Formula; Space group; Functional; Result
Si6Ge5Sn; No. 156; PBE; "isotropic shear modulus μ (Hill approximation) 45.93 GPa; polycrystalline Young's modulus (Hill) 112.5 GPa; stiffness matrix element C11 130.9 GPa; stiffness matrix element C12 39.96 GPa; stiffness matrix element C13 30.92 GPa"
Sr3Ca5In2Bi2; No. 42; PET-OMat-S (machine-learned potential); "isotropic shear modulus μ (Hill approximation) 12.19 GPa; polycrystalline Young's modulus (Hill) 31.52 GPa; maximum phonon frequency at Γ (simulation cell) 194.4 cm⁻¹; mixing enthalpy with respect to P4mm Ca4InBi and P4mm Sr4InBi -16.87 meV/atom; VRH Poisson's ratio 0.292; longitudinal sound velocity v_l (polycrystalline) 3.158 km s⁻¹"